First-principles data

A (011) slab of Ba₂AgSi₃ (Fddd) (Ag termination above Si) was studied in r2SCAN, where its tensile surface stress averaged over directions equals 0.3 N/m.
Within HSE06, a barium-site vacancy in BaHfSi₃O₉ (P6̄c2) (remark: further charges may be stable) is found to have a transition level above valence band (-1/-2) of 0.89 eV and a transition level below conduction band (-1/-2) of 5.59 eV.